{"compound": "Ge(100)-(2×1) slab with one SH at the same end of every dimer in a row and one H at the opposite end", "system": "Zn atom (in C2H5Zn; bonded to C, and to 2 S of the surface) of the adsorbed product of the step S-H* + ZnEt2 → S-ZnEt* + C2H6, surface coverage 0.78 nm⁻²", "method": "r2SCAN+rVV10", "remark": "the product may have lower forms", "bond length Zn-C [Å]": 1.95, "shortest bond length Zn-S (to the surface) [Å]": 2.23, "longest bond length Zn-S (to the surface) [Å]": 2.62, "height above the adsorbate-free surface's top heavy atom [Å]": 0.7}